## InGaN<sub>2</sub>(100) (Pmc2<sub>1</sub>) [wurtzite (11-20)]/Si(110) (Fd-3m)
r2SCAN+rVV10 with HSE06 band edges results
hole barrier from InGaN<sub>2</sub> into Si: -1.02 eV
electron barrier from Si into InGaN<sub>2</sub>: -0.54 eV